Simulation summary

Crystal & System & Method & Remark & Ga 2p binding energy relative to the average for gallium in the defect-free film [eV] \\
\hline
amorphous InGaZnO4 & Ga atom (neighbours O at 1.82, 1.84, 1.85 and 1.90 Å; nearest metal Ga at 3.01 Å; 3.55 Å from the defect) at interstitial H (charge +1; as a hydroxyl; nearest metals Ga at 2.4 Å, In at 2.6 Å, Ga at 2.8 Å, Ga at 2.9 Å and Zn at 3.0 Å) & LAK ΔSCF on r2SCAN geometries & not checked against measurements; a learned potential made the glass; includes a lasting rearrangement of the glass; without the cell's charged background, about 0.2 eV higher per unit of positive charge & 0.32 \\